Calculated properties

compound; system; functional; remark; result
reaction of HF2⁻ with SiF3-CH2OH in water that breaks the Si-C bond (cluster model of an as-made or post-plasma low-k film); extra explicit waters: 3, etchant: 1 M, mechanism: associative; LC-ωPBE-D3(BJ)/SMD//B3LYP-D4; "this method missed its lab check; the change with temperature is unreliable"; log₁₀(k_TST/s⁻¹) per bond (80 °C, [etchant] = 1 M) -3.8
Ti-O bond breaking by F⁻(aq) in TiO2 modeled as a Ti(OH)3-OTi(OH)3 cluster; no additional explicit waters, 1 M etchant, path with the incoming group binding the metal first; LC-ωPBE-D3(BJ)/SMD//B3LYP-D4; "this method missed its lab check; the change with temperature is unreliable; the metal has fewer neighbors than in many solids, so may react far more easily than its film; the metal may hold too few waters; with so few waters the barrier may be far off; ωB97M-V's barriers on metals are below measured ones; forms with a further bridge, which can be much lower, were left out"; log₁₀(k_TST/s⁻¹) per bond (80 °C, [etchant] = 1 M) 5.6
wet-etch step in which OH⁻ cleaves the Si-O bond of Si(GeH3)3-OH, a cluster representing SiGe, in aqueous solution; extra explicit waters: 3, etchant: 1 M, mechanism: associative; PBE0-D3(BJ)/SMD//B3LYP-D4; "this method missed its lab check; the change with temperature is unreliable"; log₁₀(k_TST/s⁻¹) per bond (80 °C, [etchant] = 1 M) 3.4
the aqueous cleavage of the Sn-O bond of Sn(OH)F2-OSn(OH)3 (a cluster model of SnO2) by acid hydrolysis with H3O⁺; 3 further explicit waters, etchant at 1 mol/L, hydrolysis; LC-ωPBE-D3(BJ)/SMD//B3LYP-D4; "this method missed its lab check; the change with temperature is unreliable; the metal has fewer neighbors than in many solids, so may react far more easily than its film; the metal may hold too few waters; ωB97M-V's barriers on metals are below measured ones; forms with a further bridge, which can be much lower, were left out"; "log₁₀(k_TST/s⁻¹) per bond (80 °C, [etchant] = 1 M) 3.5; log₁₀(k_TST/s⁻¹) per bond (160 °C, [etchant] = 1 M) 5.1"
aqueous oxidation of the Si-Si bond of SiH(OSiH3)2-SiH3 (a cluster model of silicon's native oxide) by ClO⁻; 3 additional explicit water molecules, 1 M etchant, stepwise oxidation; ωB97M-V/C-PCM//B3LYP-D4; "this method missed its lab check; the change with temperature is unreliable; only the oxidant's O transfer was searched, and its Cl transfer may be much faster"; log₁₀(k_TST/s⁻¹) per bond (80 °C, [etchant] = 1 M) 6.3
Si–H bond of SiH2(GeH3)–H, a SiGe cluster model, cleaved by F⁻ with NH4⁺ in water; 3 extra explicit H2O, [preassociated etchant] = 1 M, associative mechanism; ωB97M-V/C-PCM//B3LYP-D4; "this method missed its lab check; the change with temperature is unreliable"; per-bond log10 TST rate (rate in s⁻¹) for 1 M preassociated etchant at T = 80 °C -2.6
reaction of Si(OH)3-Si(OH)3 with H2O in water breaking the Si-Si bond (Si cluster model); microsolvated by 3 additional waters, in pure water, associative channel; PBE0-D3(BJ)/SMD//B3LYP-D4; "this method missed its lab check; the change with temperature is unreliable"; "log10 of the Eyring rate constant per bond (s⁻¹) in pure water at 80 °C -4.8; log10 of the Eyring rate constant per bond (s⁻¹) in pure water at 160 °C -3.5"
Ge-Si bond breaking by F⁻(aq) in SiGe modeled as a GeH2F-SiH3 cluster; 3 more waters included explicitly, 1 mol dm⁻³ etchant, proceeds directly with no adduct; ωB97M-V/C-PCM//B3LYP-D4; "this method missed its lab check; the change with temperature is unreliable; ωB97M-V's barriers for Ge and SiGe are far above those from measured etch rates"; log₁₀(k_TST/s⁻¹) per bond (80 °C, [etchant] = 1 M) -8.3
Si-O bond breaking by F⁻(aq) in SiO2 modeled as a Si(OSiH3)2F-OSiH3 cluster; extra explicit waters: 3, etchant: 1 M, mechanism: associative; ωB97M-V/SMD//B3LYP-D4; "this method missed its lab check; the change with temperature is unreliable; rough, as its top isn't a saddle"; log₁₀(k_TST/s⁻¹) per bond (80 °C, [etchant] = 1 M) 0.2
aqueous etch step in which water breaks the Si-H bond of Si(SiH3)F2-H (cluster model for silicon) with the aid of NH3; extra explicit waters: 3, etchant: 1 M, mechanism: associative; LC-ωPBE-D3(BJ)/SMD//B3LYP-D4; "this method missed its lab check; the change with temperature is unreliable"; log₁₀(k_TST/s⁻¹) per bond (80 °C, [etchant] = 1 M) 3.2
Si-H cleavage by OH⁻(aq) in SiH(SiH3)(OH)-H (cluster model for Si); extra explicit waters: 3, etchant: 1 M, mechanism: associative; ωB97M-V/C-PCM//B3LYP-D4; "this method missed its lab check; the change with temperature is unreliable"; log₁₀(k_TST/s⁻¹) per bond (80 °C, [etchant] = 1 M) 5.1
Si-Si scission by HF2⁻(aq) (Si model cluster: Si(OH)3-Si(SiH3)3); extra explicit waters: 3, etchant: 1 M, mechanism: associative; r²SCAN-D4/SMD//B3LYP-D4; "this method missed its lab check; the change with temperature is unreliable"; log₁₀(k_TST/s⁻¹) per bond (80 °C, [etchant] = 1 M) 5.0
nucleophilic cleavage of the Si–O bond of Si(OH)3–OGa(OH)2(H2O), a molecular model of gallium silicate, by the F⁻ ion in water; extra explicit waters: 3, etchant: 1 M, mechanism: associative; LC-ωPBE-D3(BJ)/SMD//B3LYP-D4; "this method missed its lab check; the change with temperature is unreliable; a lower path may exist; the metal has fewer neighbors than in many solids, so may react far more easily than its film; the metal may hold too few waters; forms with a further bridge, which can be much lower, were left out"; log₁₀(k_TST/s⁻¹) per bond (80 °C, [etchant] = 1 M) 2.5
the aqueous cleavage of the Si-O bond of Si(OH)3-OGa(OH)2(H2O) (a cluster model of a silicate of Ga) by H3PO4; 3 further explicit waters, etchant at 1 mol/L, associative path; ωB97M-V/C-PCM//B3LYP-D4; "this method missed its lab check; the metal has fewer neighbors than in many solids, so may react far more easily than its film; the metal may hold too few waters; forms with a further bridge, which can be much lower, were left out"; log₁₀(k_TST/s⁻¹) per bond (25 °C, [etchant] = 1 M) 0.6
water attack on a Si(OH)3-CH2SiH3 cluster representing SiC or SiCO with Si–C bond rupture in aqueous medium; microsolvated by 6 additional waters, in pure water, associative channel; r²SCAN-D4/SMD//B3LYP-D4; "this method missed its lab check; the change with temperature is unreliable"; "log10 of the Eyring rate constant per bond (s⁻¹) in pure water at 80 °C -12.3; log10 of the Eyring rate constant per bond (s⁻¹) in pure water at 160 °C -9.6"
W–O bond cleavage in WO2(OH)-OWO2OH (a cluster model of WO3) by H3PO4 in aqueous solution; 1 M etchant, 4 more waters treated explicitly, bond from the metal to the incoming group forms first; r²SCAN-D4/SMD//B3LYP-D4; "this method missed its lab check; the change with temperature is unreliable; B3LYP-D4 and ωB97M-V disagree, so the saddle may be misplaced; the metal has fewer neighbors than in many solids, so may react far more easily than its film; the metal may hold too few waters; ωB97M-V's barriers on metals are below measured ones; forms with a further bridge, which can be much lower, were left out"; "log₁₀(k_TST/s⁻¹) per bond (80 °C, [etchant] = 1 M) 5.8; log₁₀(k_TST/s⁻¹) per bond (160 °C, [etchant] = 1 M) 7.0"
Si-C bond rupture in the SiF3-CF3 model cluster by F⁻(aq), representing a pristine or plasma-processed low-k film; extra explicit waters: 3, etchant: 1 M, mechanism: associative; r²SCAN-D4/SMD//B3LYP-D4; "this method missed its lab check; the change with temperature is unreliable"; log₁₀(k_TST/s⁻¹) per bond (80 °C, [etchant] = 1 M) -3.9
HF2⁻-induced Ge–Ge cleavage of GeH2(GeH3)-GeH3 in water (cluster model for Ge); 4 more waters included explicitly, 1 mol dm⁻³ etchant, proceeds directly with no adduct; PBE0-D3(BJ)/SMD//B3LYP-D4; "this method missed its lab check; the change with temperature is unreliable; rough, as its top isn't a saddle; ωB97M-V's barriers for Ge and SiGe are far above those from measured etch rates"; log₁₀(k_TST/s⁻¹) per bond (80 °C, [etchant] = 1 M) -10.3
aqueous cleavage of the Si-Si bond of Si(OH)3-SiH2PH2 (a cluster model of phosphorus-doped silicon) by F⁻; extra explicit waters: 3, etchant: 1 M, mechanism: associative; LC-ωPBE-D3(BJ)/SMD//B3LYP-D4; "this method missed its lab check; the change with temperature is unreliable"; log₁₀(k_TST/s⁻¹) per bond (80 °C, [etchant] = 1 M) 1.4
the aqueous cleavage of the Si-O bond of Si(OSiH3)F2-OSiH3 (a cluster model of SiO2) by H3PO4 with H3O⁺; 3 further explicit waters, etchant at 1 mol/L, its parts already together, associative path; PBE0-D3(BJ)/SMD//B3LYP-D4; "this method missed its lab check; the change with temperature is unreliable"; "per-bond log10 TST rate (rate in s⁻¹) for 1 M preassociated etchant at T = 80 °C 0.5; per-bond log10 TST rate (rate in s⁻¹) for 1 M preassociated etchant at T = 160 °C 0.8"
aqueous cleavage of the Ti-N bond of Ti(OH)3-NHTi(OH)3 (a cluster model of the oxidised surface of a nitride of Ti) by acetic acid; 1 M etchant, 3 more waters treated explicitly, bond from the metal to the incoming group forms first; r²SCAN-D4/SMD//B3LYP-D4; "this method missed its lab check; the change with temperature is unreliable; the metal has fewer neighbors than in many solids, so may react far more easily than its film; the metal may hold too few waters; ωB97M-V's barriers on metals are below measured ones; forms with a further bridge, which can be much lower, were left out"; log₁₀(k_TST/s⁻¹) per bond (80 °C, [etchant] = 1 M) 9.8
aqueous-phase scission of the aluminum–arsenic bond in Al(OH)2(H2O)-AsH2 (a molecular model for AlAs) by the OH⁻ ion; 1 M etchant, +3 explicit H2O, hydrolytic cleavage; ωB97M-V/C-PCM//B3LYP-D4; "this method missed its lab check; the change with temperature is unreliable; the metal has fewer neighbors than in many solids, so may react far more easily than its film; the metal may hold too few waters; ωB97M-V's barriers on metals are below measured ones"; log₁₀(k_TST/s⁻¹) per bond (80 °C, [etchant] = 1 M) 9.7
Zn–Te bond cleavage in Zn(OH)(H2O)2-TeH (a cluster model of ZnTe) by H3PO4 in aqueous solution; 1 M etchant, 3 more waters treated explicitly, bond from the metal to the incoming group forms first; LC-ωPBE-D3(BJ)/SMD//B3LYP-D4; "this method missed its lab check; the change with temperature is unreliable; the metal has fewer neighbors than in many solids, so may react far more easily than its film; the metal may hold too few waters; ωB97M-V's barriers on metals are below measured ones"; "log₁₀(k_TST/s⁻¹) per bond (80 °C, [etchant] = 1 M) 6.1; log₁₀(k_TST/s⁻¹) per bond (160 °C, [etchant] = 1 M) 7.4"
OH⁻-induced splitting of the B–O bond in the borosilicate glass model B(OH)2-OSi(OH)3 under aqueous conditions; no additional explicit waters, 1 M etchant, associative pathway; DLPNO-CCSD(T)/CBS//B3LYP-D4 plus ωB97M-V/SMD solvation; "this method missed its lab check; the change with temperature is unreliable; with so few waters the barrier may be far off"; log₁₀(k_TST/s⁻¹) per bond (80 °C, [etchant] = 1 M) 4.7